First-principles data

## As₂O₂S (space group No. 1)
r2SCAN+rVV10 results
heat of formation: -0.89 eV per atom

## Ca₂BiSbO₆ (space group No. 14)
r2SCAN meta-GGA results
heat of formation: -2.25 eV per atom

## K₂ZnTe₂ (space group No. 72)
r2SCAN+rVV10 results
heat of formation: -1.03 eV per atom

## Ba₂TcSi₇O₁₈ (space group No. 149)
r2SCANh results
heat of formation: -3.00 eV per atom

## Cu2Ti2SnO8 (space group C2/m)
r2SCAN+U results
heat of formation: -2.09 eV per atom

## ordered Ta₀.₅Nb₀.₅C (space group No. 123)
r2SCAN meta-GGA results
heat of formation: -0.66 eV per atom

## AgAs₂ (space group No. 14)
r2SCAN meta-GGA results
heat of formation: 0.03 eV per atom

## ordered Na₂PdTe₀.₂₅S₁.₇₅ (space group No. 1)
rev-vdW-DF2 results
heat of formation: -0.85 eV per atom

## PtSnO₄ (space group No. 87)
r2SCAN meta-GGA results
heat of formation: -1.17 eV per atom

## 6R-tantalum disulfide
r2SCAN+rVV10 results
heat of formation: -1.20 eV per atom
measured: TaS2 (phase not stated): formation enthalpy = -354 kJ/mol (298.15 K)

## La3Bi2Te3 (space group I4/mmm)
r2SCAN+rVV10 results
heat of formation: -1.54 eV per atom

## La₂ZnSnO₆ (space group No. 14)
r2SCAN meta-GGA results
heat of formation: -2.78 eV per atom

## VO2F (space group Cmc21)
r2SCAN+U results
heat of formation: -2.42 eV per atom

## PmPd₂In (space group No. 225)
r2SCAN meta-GGA results
heat of formation: -0.81 eV per atom

## ZnWN₂ (space group No. 186)
HSE06 hybrid DFT results
heat of formation: -0.32 eV per atom

## PoTe₃O₁₂ (space group No. 148)
r2SCAN meta-GGA results
heat of formation: -0.81 eV per atom

## TmOBr (space group P4/nmm)
r2SCAN+D4 results
heat of formation: -3.31 eV per atom

## HfGe₄S₆ (space group No. 2)
r2SCAN+rVV10 results
heat of formation: -0.64 eV per atom

## KHI₂ (space group No. 11)
r2SCANh results
heat of formation: -0.85 eV per atom

## copper(II) hexafluorosilicate (space group No. 2)
r2SCAN+U results
heat of formation: -2.83 eV per atom

## Cd₄AsI₅ (space group No. 156)
r2SCAN+rVV10 results
heat of formation: -0.53 eV per atom

## Ti₅Ge₂N₈ (space group No. 166)
r2SCAN meta-GGA results
heat of formation: -1.28 eV per atom

## ordered Sn₀.₅Ge₀.₅As (space group No. 160)
r2SCAN+rVV10 results
heat of formation: -0.01 eV per atom

## W₆Mo₄Tc₃Al (space group No. 123)
DFT (PBEsol) results
heat of formation: -0.08 eV per atom